Within r²SCAN, Cd on Ga's site next to interstitial F in wurtzite GaN in P63mc (charge -1, C1 but nearly Cs symmetry, local vibrational mode: the 6th highest of 8, in a phonon gap) is found to have a kinetic energy distribution (KED) fraction for the F atom in the defect of 0.56, a normalized kinetic energy distribution (KED) weight in the mode for a neighboring N atom 2.27 Å away from the defect's F of 0.25, a normalized kinetic energy distribution (KED) weight in the mode for a neighboring N atom 2.34 Å away from the defect's F of 0.03, a normalized kinetic energy distribution (KED) weight in the mode for a neighboring N atom 2.42 Å away from the defect's F of 0.03 and an inclination to the c axis of the motion of the fluorine atom in the defect of 85 °.